First-principles data

Within HSE, RhPt<sub>8</sub>Pd<sub>2</sub> [C2/m, #12] is found to have an electronic density of states near the Fermi level (within about 0.4 eV) of 1.185 states/eV per atom.